First-principles data

Task: estimate the HSE06 with spin–orbit coupling result for free holes in CaRh2O4 (Pnma) (remark: The holes are so heavy that they may hop rather than move in bands, which the calculation assumes).
Answer: Seebeck coefficient at 300 K (doping 1e+18 per cm³) 745 μV/K, Seebeck coefficient at 300 K (doping 1e+19 per cm³) 547 μV/K, Seebeck coefficient at 300 K (doping 1e+20 per cm³) 350 μV/K and Seebeck coefficient at 300 K (doping 1e+21 per cm³) 167 μV/K

Q: What does HSE06 with spin–orbit coupling give for free holes in Ba3In2O6 (I4/mmm)?
A: The Seebeck coefficient at 300 K (doping 1e+18 per cm³) is 567 μV/K, the Seebeck coefficient at 300 K (doping 1e+19 per cm³) is 370 μV/K, the Seebeck coefficient at 300 K (doping 1e+20 per cm³) is 178 μV/K and the Seebeck coefficient at 300 K (doping 1e+21 per cm³) is 40 μV/K.

Q: What does r²SCAN with spin–orbit coupling give for free carriers (electrons) in pentafluorophenylsilver (Cmcm)?
A: The Seebeck coefficient at 300 K (doping 1e+18 per cm³) is -701 μV/K, the Seebeck coefficient at 300 K (doping 1e+19 per cm³) is -503 μV/K, the Seebeck coefficient at 300 K (doping 1e+20 per cm³) is -306 μV/K and the Seebeck coefficient at 300 K (doping 1e+21 per cm³) is -115 μV/K.

Task: estimate the r²SCAN with spin–orbit coupling result for free holes in ordered Ge0.5Si0.5O2 (P3121) (remark: The holes are so heavy that they may hop rather than move in bands, which the calculation assumes).
Answer: Seebeck coefficient at 300 K (doping 1e+18 per cm³) 790 μV/K, Seebeck coefficient at 300 K (doping 1e+19 per cm³) 591 μV/K, Seebeck coefficient at 300 K (doping 1e+20 per cm³) 393 μV/K and Seebeck coefficient at 300 K (doping 1e+21 per cm³) 195 μV/K